Calculated properties

compound  symmetry  case  theory  density of electronic states g(E) within roughly 0.4 eV on either side of the Fermi level [states/eV per atom]
Y6Sb5Se  C2/m  Si substituting for Sb (site 2 of 3), 1 in 15  DFT-r2SCAN  0.173